DFT results

1. trigonal Na2CuN (P-3m1, #164): r2SCAN meta-GGA shear modulus 28 GPa, Young's modulus 72 GPa
2. Na2HfGeO5 (P21/c): r2SCAN+rVV10 shear modulus 56 GPa, Young's modulus 143 GPa
3. Li3VO4 (I-42m): r2SCAN+U shear modulus 39 GPa, Young's modulus 99 GPa
4. monoclinic CrTaMo2O10 (P21/m, #11): r2SCAN+U shear modulus 56 GPa, Young's modulus 145 GPa
5. tetragonal Ni12In2AlTe2 (I4mm, #107): DFT (PBEsol) shear modulus 61 GPa, Young's modulus 160 GPa
6. tetragonal SrY2Ga2O5S2 (I4/mmm, #139): r2SCAN+rVV10 shear modulus 85 GPa, Young's modulus 213 GPa
7. rhombohedral EuSn(BO3)2 (R-3, #148): r2SCAN meta-GGA shear modulus 52 GPa, Young's modulus 137 GPa
8. hexagonal CsTi3InSn4 (P6/mmm, #191): r2SCAN+rVV10 shear modulus 43 GPa, Young's modulus 107 GPa
9. monoclinic Na3Li4SrAg2Mg2Te8 (C2, #5): r2SCAN meta-GGA shear modulus 12 GPa, Young's modulus 31 GPa
10. monoclinic MgSi2B12 (C2/m, #12): r2SCAN meta-GGA shear modulus 149 GPa, Young's modulus 347 GPa
11. hexagonal manganese arsenide: r2SCAN meta-GGA shear modulus 45 GPa, Young's modulus 110 GPa
12. monoclinic InTa8B2Te8 (Cm, #8): r2SCAN meta-GGA shear modulus 15 GPa, Young's modulus 37 GPa
13. TaRh4Zn2 (Cmmm): r2SCAN meta-GGA shear modulus 106 GPa, Young's modulus 269 GPa
14. Nd2YMgO5Cl (P21/c): r2SCAN+rVV10 shear modulus 57 GPa, Young's modulus 143 GPa
15. orthorhombic Pd5Cu2Si (Pbam, #55): r2SCAN meta-GGA shear modulus 53 GPa, Young's modulus 146 GPa
16. orthorhombic Na4Li3Ba8AgTe8F8 (Pmm2, #25): r2SCAN+rVV10 shear modulus 21 GPa, Young's modulus 54 GPa
17. tetragonal Co6AlSi (P4/mmm, #123): r2SCAN meta-GGA shear modulus 105 GPa, Young's modulus 270 GPa
18. monoclinic Cd14SnSe16 (Cm, #8): r2SCAN meta-GGA shear modulus 14 GPa, Young's modulus 39 GPa
19. TiFe3Co2N (P4/mmm): r2SCAN meta-GGA shear modulus 106 GPa, Young's modulus 271 GPa
20. trigonal Sc2TiGa (P-3m1, #164): r2SCAN meta-GGA shear modulus 41 GPa, Young's modulus 106 GPa
21. cubic Ag3GeO4 (P-43n, #218): r2SCAN meta-GGA shear modulus 22 GPa, Young's modulus 61 GPa
22. BaCu9Al4 (I4/mcm): r2SCAN meta-GGA shear modulus 40 GPa, Young's modulus 105 GPa
23. monoclinic Ba4GeO3 (P21/m, #11): r2SCAN meta-GGA shear modulus 22 GPa, Young's modulus 58 GPa
24. orthorhombic barium monogermanide (P212121, #19): r2SCAN meta-GGA shear modulus 17 GPa, Young's modulus 43 GPa